compound, space group, case, theory, remark, result
zinc-blende InP, F-43m, "In on P's site, charge +3, spin 1/2, about Cs symmetry, nucleus: In with 4 P at 2.54 to 2.57 Å, 6.52 Å from the atom with the most spin, mean of 2 alike", DD-PBE0 on HSE06 geometries, this charge is never the stable one; the isotropic part lacks core polarization, isotropic hyperfine coupling constant a_iso for ¹¹⁵In 17.7 MHz; ¹¹⁵In dipolar hyperfine coupling T (A∥ = A_iso + 2T) 4.37 MHz
interstitial O near the Si(111)/SiO₂ interface, -, "0.5 Å into the Si from interface 2, bonded to 2 Si at charge 0, bonded to 2 Si at charge -2", HSE06, one site in one model; shallow levels aren't counted, charge state of lowest formation energy over the whole Si band gap 0.00 e
otherwise H-covered Si(110), -, "reaction C2H4(g) → C2H4* (addition to dangling bonds; one C atom bonds to each site) at two top atoms that face each other across a trough (bare Si and bare Si), 1.25 nm² cell", r²SCAN+rVV10, one of the step's bonds has already formed, "ΔE_ZPE of adsorption, prior to reaction 0.00 eV"
hydroxylated (101) face of α-cristobalite SiO₂ with 4.9 OH nm⁻² present as single silanols, -, "band of the bend of OH bonded to Hf (the lower in wavenumber of 2 such; one mode per cell) at the reacting site after the step O-Hf(C5H5)(OH)2* + H2O → O-Hf(OH)3* + CpH (earlier: HfCp(NMe2)3 binds at O-H and loses NMe2 as HNMe2, then H2O replaces the grafted group's NMe2 with OH, releasing HNMe2 (twice)), 1.6 nm² cell", PBEsol, not checked against measurements; the product may have lower forms, per-cell infrared absorption intensity for light polarized normal to the surface 11 km/mol
single W adatom at a close-packed step of V(110), -, -, transition-state theory on r²SCAN+rVV10 with PBEsol's prefactor, "this method missed its lab check on barriers; the adatom is metastable, as it's lower once it enters or rearranges the surface", hopping rate per path for step descent at 25 °C 1.8e-24 s⁻¹; hopping rate per path for step descent at 100 °C 3.5e-17 s⁻¹; hopping rate per path for step descent at 250 °C 6.8e-09 s⁻¹; hopping rate per path for step descent at 400 °C 0.00027 s⁻¹
NiSi₂, Fm-3m, "H in an interstitial position, another low site, H next to 1 Ni and 2 Si, 1.39 Å from the nearest ideal Si site", r2SCAN, -, lowest of the three local vibrational mode energies of H (host atoms fixed) 43 meV; ħω_2 of H in the frozen host (ω1 ≤ ω2 ≤ ω3) 164 meV; vibrational quantum hν of H in a rigid host (stiffest of three modes) 183 meV
"initially bare ZrN(100), after adsorbing 7.2 S per nm²", -, "reaction H2S(g) → S(surface) + H2(g), 0.84 nm² cell", rev-vdW-DF2//r²SCAN+rVV10, "not checked against measurements; a rebuilt layer, which a real surface needn't reach; the slab may be too thin", "integral reaction energy at this coverage, averaged from zero coverage -1.46 eV"
product complex for the gas-phase protonolysis reaction RuHCl(CO)₃ + H₂ → RuH₂(CO)₃ + HCl, -, singlet, ωB97M-V//ωB97X-D3(BJ), not checked against measurements, "H_rel (298 K, separated reactants as zero) 28.8 kJ mol⁻¹"
SiC, F-43m, "in tension along [211], other stresses relaxed", PBEsol, the same calculation in r2SCAN missed its lab check, "ideal tensile strength (ITS, first local maximum in true stress) 50.7 GPa"
theta-Al₂O₃, -, "pair made of O-site F and Al-site Hf, charge -1, spin 1/2, on the O site with 3 Al at a mean 1.83 Å and the Al site with 6 O at a mean 1.93 Å, about C1 symmetry, nucleus: O with 3 Al at 1.74 to 1.87 Å, 3.46 Å from the atom with the most spin", r²SCAN on HSE06 geometries, in a test radical the isotropic part was over 25% off the all-electron value, ¹⁷O isotropic hyperfine coupling constant -25.0 MHz; electron–nuclear dipolar coupling constant T for ¹⁷O (A∥ = A_iso + 2T) -2.51 MHz
"monoclinic HfO₂(-111):S (6.9 S per nm² in place of O, initially bare)", -, "recoil ejection of Hf from the surface, kick along the outward normal to the Hf atom, which has 5 Hf-S bonds to the surface and lies 1.21 Å below the highest atom, 1.31 nm² cell at 0 K, one trajectory after a recoil of 16.09 eV, the departing fragment being the kicked atoms with any ligands that hung on them, less any that have broken away", r²SCAN molecular dynamics, -, elevation gain of the departing fragment at 109.37 fs 3.54 Å; elevation gain of the departing fragment at 133.37 fs 4.00 Å; elevation gain of the departing fragment at 232.68 fs 4.51 Å
clean GaAs(001)-β2(2×4), -, "neutral Ge atom on Ga's site, 2.55 nm² cell", r²SCAN+rVV10, includes a rearrangement of the surface, "mean length of the Ge atom's bonds to the host (in the second atomic layer (a fourfold site)) 2.49 Å; average Ge bond length to host neighbours, 4th atomic layer 2.46 Å"
Mo, Im-3m, "Os migration by the vacancy mechanism, on Mo's site, paired with a vacancy of Mo", RPBE on r²SCAN geometries, not checked against measurements, "barrier to long-range 3D migration 1.19 eV; highest saddle-point energy for solute jumps, relative to the most stable solute–vacancy pair 1.19 eV; vacancy–solute binding energy, positive for attraction 0.37 eV"
beta-Ga₂O₃, -, "pair made of O-site S and an O monovacancy, charge +1, spin 1/2, on the O site with 3 Ga at a mean 1.91 Å and the O site with 3 Ga at a mean 1.91 Å, about C1 symmetry, nucleus: Ga with 5 O at 1.93 to 2.09 Å and 1 S at 2.37 Å, 4.5 Å from the atom with the most spin", r²SCAN on HSE06 geometries, this charge is never the stable one, e²qQ/h for ⁶⁹Ga 6.41 MHz; spin density integrated over the atom's Voronoi cell 0.018 electrons
Ag segregant at the Ti-terminated Ru(0001)/TiN(111) coincidence interface, -, "one solute atom per 1.01 nm², matched at 16:13 surface cells, rotated by 13.9°, TiN strained by 0.3% and 0.3%", RPBE, "the same calculation in r2SCAN missed its lab check; an idealized interface, with no sites tried inside the TiN; the conductor would break within itself first", "change in Griffith work of interfacial separation per solute atom (Rice-Wang, negative if embrittling), solute on the TiN fracture surface -1.75 eV"
Si substituted for Ni at the metastable coincidence heterointerface between (110)-oriented NiAl and N-terminated (000-1)-oriented wurtzite AlN, -, "substituting on the most compressed Ni site, one solute atom per 0.93 nm², matched at 8:11 surface cells, rotated by 12.4°, AlN strained by 3.7% and -2.7%", r2SCAN, "not checked against measurements; an idealized interface, with no sites tried inside the AlN; the clean interface may be only metastable", segregation energy from substitutional solution in the NiAl bulk (negative when the solute is bound) -0.70 eV
gas-phase dissociative ionization e⁻ + YCl3(NMe3) → YCl3 + NMe3⁺ + 2 e⁻, -, -, PBE0-D3(BJ)//ωB97X-D3(BJ), not checked against measurements, minimum energy thermochemically required for the reaction at 0 K 9.28 eV
reaction Rh(acac)(cod)* → Rh(cyclo[CH2CH2CHCHCH2CHCHCH])(acac)* + H* on Rh(211) precovered with 7.9 O per nm², -, "1.78 nm² cell, acac: acetylacetonate, cod: 1,5-cyclooctadiene", RPBE//rev-vdW-DF2, "the barrier may be too high, as the path starts above the reactants' lowest state; the surface itself rearranges; any barrier to entering the layer is left out", TS energy vs. gas-phase reactant 1.84 eV
SiH₃Cl* → SiH₂Cl* + H* on Ni/Si-terminated NiSi(111) with 1.9 (Cp) per nm² already adsorbed, -, 1.54 nm² cell, RPBE//rev-vdW-DF2, the surface itself rearranges, reverse Ea relative to isolated adsorbed products 1.54 eV; TS energy vs. gas-phase reactant 0.37 eV
amorphous SiBCN with 8 at.% H (Si₂₈B₂₄N₅₄C₈H₁₀ model), -, "reaction Si-C + CH3OH → Si-OCH3 + H-C of one molecule with one Si-C bond, at one 1.82 Å bond picked for a low transition state, with the attacked Si bonded to 3 N and 1 C, and the leaving C to 1 B and 2 Si at angles of 106° and 133° to the bond", r²SCAN+rVV10, not checked against measurements; the glass is a bond-switching model; other bonds change too; this glass's gap and easiest reactions may be those of defects; counted from a lower form of the glass, initial-state energy (molecule next to the bond) referenced to the free gas and the bare glass -0.79 eV
Pd diffusion along the coincidence interface of Cu(111) with Ti-terminated TiN(111), -, "matched at 4:3 surface cells, rotated by 30°, TiN strained by -2.4% and -2.4%", r2SCAN, this method missed its lab check; an idealized interface, "relative energy of substitutional Pd, referenced to the most stable Pd state there 0.00 eV; ΔE(Pd_Cu–V_Cu) vs. the lowest-energy Pd configuration there 0.90 eV"
ZrSi₂, Cmcm, "Si-site Sc, the lowest of the inequivalent sites, rich limits set by the pure elements or spontaneous vacancies, ignoring other compounds", RPBE on r²SCAN geometries, not checked against measurements, heat of solution of bulk scandium at the Zr-rich limit -0.02 eV; heat of solution of bulk scandium at the Si-rich limit 0.81 eV
amorphous Ga-Zn-O with Ga:Zn = 1:1, -, "O atom (bonded to 2 Ga and 1 Zn; to 2 Ga and 2 Zn without the defect; 3.47 Å from the defect) at interstitial H (charge +1; as a hydroxyl; nearest metals Ga at 2.4 Å, Zn at 2.6 Å, Zn at 2.9 Å, Ga at 3.2 Å and Zn at 3.2 Å)", HSE06 on r²SCAN geometries, such values missed their lab check; a learned potential made the glass; includes a lasting rearrangement of the glass, ¹⁷O C_Q 5.02 MHz
alpha-GaN, -, "pair made of Ga-site B and Be in an interstitial position, charge +1, spin 1/2, about Cs symmetry, nucleus: Ga with 4 N at 1.93 to 2.08 Å, 2.5 Å from the atom with the most spin, mean of 2 alike", PBEsol on HSE06 geometries, this charge is never the stable one, e²qQ/h for ⁶⁹Ga 30.2 MHz; spin density integrated over the atom's Voronoi cell 0.036 electrons
GaAl₃P₄, P-43m, "Ag in an interstitial position, an ordered alloy", r²SCAN with HSE06 band edges, a lower state may be missing, q_max (stable charge states) 1 e; lower limit of the stable charge states -1 e
rutile GeO₂, P4₂/mnm, "Ge-site Zn, charge 0, spin 1, about Cs symmetry, nucleus: O with 3 Ge at 1.89 to 1.90 Å, 2.63 Å from the atom with the most spin, mean of 2 alike", r²SCAN on HSE06 geometries, -, ¹⁷O quadrupolar coupling constant CQ 6.97 MHz; spin density integrated over the atom's Voronoi cell 0.038 electrons
amorphous In-Zn-O with In:Zn = 1:1, -, "O atom (bonded to 1 In and 2 Zn; 3.44 Å from the defect) at an O vacancy (charge 0; the missing O was bonded to 1 In and 3 Zn; nearest metals In at 1.5 Å, Zn at 1.9 Å, Zn at 2.2 Å, Zn at 2.9 Å and Zn at 3.3 Å)", LAK on r²SCAN geometries, such values missed their lab check; a learned potential made the glass, ¹⁷O C_Q 2.40 MHz
oxygen interstitial (O_i) in a-In-Ga-Zn-O with In:Ga:Zn = 4:1:1, -, "at a site where it rests at charge 0 as a peroxide ion, with O bonded to Ga at 2.00 Å, In at 2.26 Å, Zn at 2.30 Å, and O bonded to Zn at 1.99 Å, Ga at 2.03 Å, In at 2.28 Å", HSE06, "a learned potential made the glass; not checked against measurements, and a related check on crystals missed; the RPA puts such levels lower in energy; one site in one model; includes a lasting rearrangement of the glass", Ec − ε(2-/0) 1.04 eV
diamond-cubic Ge, Fd-3m, "pair made of the vacancy and F in an interstitial position, in its lowest form at each charge", DD-r²SCAN, -, "relaxation volume in charge state +1 with the Fermi level at the valence band maximum -1.7 Å^3; defect relaxation volume in charge state +1 at EF = E_CBM 6.0 Å^3; biaxial strain coefficient of the defect formation energy ((001) plane, tensile positive), lowest value over all orientations, charge state +1, Fermi energy at the valence-band edge -29 meV/%; max. slope of formation energy vs. (001) biaxial tensile strain across orientational variants of the defect, q = +1, EF = VBM 89 meV/%; dE_f/dε for uniaxial stress ∥ [110] (ε > 0 in tension, q = +1, EF = E_VBM, min. over orientations) -46 meV/%; max ∂E_form/∂ε for [110] uniaxial stress, tension positive, maximum taken over orientations, charge state q = +1, εF = VBM 89 meV/%"
Os(CO)₄Cl₂(cr), -, "molecular crystal, space group C2/c, 2 formula units per primitive cell", rev-vdW-DF2, "this method missed its lab check on differences between like compounds; probably too high, as the crystal has no thermal expansion or disorder", entropy change on sublimation at 298 K and 1 bar 206 J/(mol K)
Ru, Fm-3m, "in biaxial tension in (110), equal strains in the plane, free along its normal", r2SCAN, past the first instability in r2SCAN, strain along the plane normal under 4% biaxial strain -2.0 %; strain along the plane normal under 6% biaxial strain -2.9 %; strain along the plane normal under 8% biaxial strain -3.7 %; strain along the plane normal under 10% biaxial strain -4.6 %; strain along the plane normal under 12% biaxial strain -5.5 %; strain along the plane normal under 14% biaxial strain -6.5 %
Ir, Fm-3m, "tin impurity atom on the (111) facet, unreconstructed, with the B step (close-packed, with a triangular microfacet), on the vicinal (332) surface with terraces 12.5 Å wide, one Sn per 8.1 Å of step, with Sn attached to the step as an adatom", PBEsol, -, "height h above the ideal (unrelaxed) step edge 0.06 Å; signed horizontal distance from the ideal, unrelaxed step edge (downhill positive) 2.30 Å; nearest Sn–Ir separation 2.74 Å"